DFT results

Within r²SCAN, a (11-20)-oriented surface of Ga$_3$In$_2$PAs$_4$ (R3m) (film thickness 8.2 Å) is found to have a conduction band minimum below the vacuum level of 3.9 eV.